Calculated properties

In3O4 (#227) by r2SCAN meta-GGA => density 6.82 g/cm³, energy above competing phases 116 meV/atom, cohesive energy 4.28 eV/atom, states at Fermi level 0.19 per eV per atom
In2Te5 (#12) by r²SCAN+rVV10 => density 5.94 g/cm³, energy above competing phases -6 meV/atom, cohesive energy 2.85 eV/atom